| crystal | space group | case | functional | remark | carbon-13 contact hyperfine coupling [MHz] | ¹³C anisotropic hyperfine parameter b (A∥ = a + 2b) [MHz] | spin-up minus spin-down electron count in the atom's Voronoi cell [electrons] | PAW-sphere s spin population of the atom [electrons] | N$_p$↑ − N$_p$↓ in the atom's PAW sphere [electrons] |
|---|---|---|---|---|---|---|---|---|---|
| 4H-SiC | P63mc | interstitial Ir, 4H polytype, charge +2, spin 1/2, about Cs symmetry, nucleus: C with 4 Si at 1.86 to 2.04 Å and 1 Ir at 2.22 Å, 2.22 Å from the atom with the most spin | HSE06 | this charge is never the stable one; sensitive to the k-mesh | 33.8 | 5.78 | 0.062 | 0.005 | 0.025 |